rhombohedral Bi3SbTe6 [R-3m], tin-on-tellurium substitution, at the 6c lattice site of an ordered alloy, surrounded by 3 bismuth atoms averaging 3.07 Å from the site | DD-RSH-CAM (remark: a charge may not be stable; a further charge may be stable; this method missed its lab check) | highest stable charge: 4 e
gaseous MoCpCl(CO), name: carbonylchloro(cyclopentadienyl)molybdenum | binary-encounter-Bethe (BEB) theory on G0W0 levels//ωB97X-D3(BJ) (remark: not checked against measurements) | peak total electron-impact ionization cross section: 24.3 Å² | electron energy at the peak of the ionization cross section: 72 eV
amorphous oxide of In and Ga in the atomic ratio 2:1, Ga atom (neighbours O at 1.83, 1.86, 1.87 and 1.89 Å; nearest metal Ga at 3.07 Å; 1.77 Å from the defect) at an O vacancy (charge +2; the missing O was bonded to 3 In and 1 Ga; nearest metals Ga at 1.8 Å, In at 2.1 Å, In at 2.1 Å, In at 2.6 Å and Ga at 3.8 Å) | r²SCAN (remark: such values missed their lab check; a learned potential made the glass; includes a lasting rearrangement of the glass) | quadrupole coupling C_Q of ⁷¹Ga: -17.5 MHz | field-gradient asymmetry η: 0.81
reaction Ru(CH2CHCHCH2)(PhEt)* → Ru(CH2CHCHCH2)* + PhEt* on Ru(0001), PhEt: ethylbenzene | rev-vdW-DF2 (remark: this method puts whole depositions too far uphill; a bond is so stretched that an adsorbate may be little more than its pieces) | reaction energy (each species adsorbed separately): -0.88 eV
monoclinic InGaZnO4 [P2/m], tungsten-on-gallium substitution, Ga and Zn ordered in rows, charge +2, spin 1/2, about Cs symmetry, nucleus: Zn with 4 O at 1.92 to 2.06 Å, 3.3 Å from the atom with the most spin, mean of 2 alike | HSE (remark: sensitive to the k-mesh; the isotropic part lacks core polarization) | isotropic ⁶⁷Zn hyperfine coupling a: 1.30 MHz | axial ⁶⁷Zn hyperfine coupling b (A∥ = a + 2b): 0.11 MHz
GaMe3 adsorbed on GaN(0001), with three F for every four top Ga atoms, coverage 0.95 per nm², intact | r2SCAN+rVV10 (remark: not checked against measurements; the slab has an unscreened polarization field; at best metastable, as a reacted form is lower in r2SCAN+rVV10; a bond of the surface opens) | adsorption energy (negative if bound): -2.15 eV
InSb (space group F-43m) doped with 2.3×10²⁰ cm⁻³ Ge occupying 1.56% of the Sb sublattice, non-SOC calculation, ordered array of charge-neutral dopants, undoped r2SCAN+rVV10 cell parameters | TASK on r2SCAN geometries (remark: not checked against measurements) | number of free holes per dopant: 1
protonolysis reaction SiBr2Cl2(g) + HCl(g) → SiBrCl3(g) + HBr(g) | ωB97M-V//ωB97X-D3(BJ) | reaction enthalpy at 298 K: -7.3 kJ/mol | Gibbs energy of reaction at 100 °C and 1 bar: -6.5 kJ/mol | Gibbs energy of reaction at 200 °C and 1 bar: -6.4 kJ/mol | Gibbs energy of reaction at 300 °C and 1 bar: -6.3 kJ/mol | Gibbs energy of reaction at 400 °C and 1 bar: -6.2 kJ/mol
atomic H adsorbed on Si-terminated TaSi2(10-12) precovered with 13.8 H per nm², 1.53 nm² cell | rev-vdW-DF2 (remark: the surface itself rearranges) | net Bader charge on the adsorbate: -0.59 e | work function change on adsorption: -0.06 eV | highest harmonic wavenumber of the adsorbate: 1582 cm-1
a-In–Ga–Zn–O with cation ratio In:Ga:Zn = 3:2:1, O atom (bonded to 2 In and 1 Ga; 1.74 Å from the defect) at interstitial H (charge +1; as a hydroxyl; nearest metals Zn at 2.4 Å, Ga at 2.5 Å, Zn at 2.5 Å, In at 2.9 Å and In at 3.1 Å) | LAK on r2SCAN geometries (remark: such values missed their lab check; a learned potential made the glass; the sign means little, as η is near 1) | quadrupole coupling C_Q of ¹⁷O: 4.75 MHz
zinc-blende ZnS [F-43m], Ru on Zn's site, with the pure elements as reservoirs | rev-vdW-DF2 with HSE06 band edges (remark: not checked against measurements) | formation energy with Fermi level in mid gap: 3.64 eV | most stable charge with Fermi level in mid gap: 0.00 e
monoclinic HfO2 [P21/c], Al on Hf's site next to W on Hf's site, charge -1, spin 1, about C1 symmetry, nucleus: Hf with 7 O at 2.03 to 2.26 Å, 3.57 Å from the atom with the most spin | HSE (remark: hardly checked against measurements for such a metal; the isotropic part lacks core polarization) | principal ¹⁷⁷Hf hyperfine value (smallest in size): 4.90 MHz | principal ¹⁷⁷Hf hyperfine value (middle in size): 5.35 MHz | principal ¹⁷⁷Hf hyperfine value (largest in size): 5.96 MHz
Na2Si2O5 with an amorphous structure, one triplet O2 molecule | transition-state theory on rev-vdW-DF2 on r2SCAN+rVV10 geometries (remark: not checked against measurements; a learned potential made the glass; the search can miss sites where the gas takes an electron or reacts; uncertain by an order of magnitude or more; a real film may be far more permeable; in some cells a lower path may be missing, or one of the path's saddles is unconfirmed, so the barrier may be too low) | log10 of the permeability in mol/(m s Pa) (dilute gas, 25 °C, median over 5 cells): -38.7 | log10 of the permeability in mol/(m s Pa) (dilute gas, 200 °C, median over 5 cells): -30.1 | log10 of the permeability in mol/(m s Pa) (dilute gas, 400 °C, median over 5 cells): -25.7
silicon dangling bond (three carbon neighbors) with added chlorine near the interface between SiO2 and the polar faces of 4H-SiC (model 3), 0.7 Å into the 4H-SiC from its (0001) silicon-face interface with SiO2 (interface 1) | HSE (remark: one site in one model; the site was built around H, so may be tight; a lower structure may be missing; its depth differs with its charge; not checked against measurements) | passivation reaction energy (negative if exothermic) exchanging atoms with Cl2 molecules (Fermi level at mid-gap of 4H-SiC): -3.07 eV | passivation reaction energy (negative if exothermic) from HCl, releasing 1/2 H2 (Fermi level at mid-gap of 4H-SiC): -2.09 eV
a 5-atom Sb cluster on bare ZrN(100), lowest form found, unreacted with the surface | GGA-PBEsol (remark: the same calculation in r2SCAN+rVV10 missed its lab check; the flat form isn't level) | binding energy per atom against isolated adatoms (positive if bound): -0.10 eV | energy to detach one atom as an isolated adatom: -0.18 eV | binding energy per atom against free atoms (positive if bound): 3.41 eV | energy to split into adsorbed clusters of 3 and 2 atoms: 0.81 eV
Sn_Nb substitutional defect in amorphous NbN, averaged over the different sites | r²SCAN (remark: a learned potential made the glass) | Bader charge of Sn: 0.91 e | Bader volume of Sn: 16.0 Å³ | magnetic moment of Sn: 0 μB | distance from Sn to its nearest atom: 2.21 Å